| Formula | Symmetry | Case | Theory | Calculated bandgap energy [eV] |
|---|---|---|---|---|
| Cd5HgO6 | C2/m | (010) surface, 5.0 Å film | DFT-HSE06 | 0.00 |
| Hf₅C₄N(100) | C2/m | 9.4 Å film | DFT-HSE06 | 0.00 |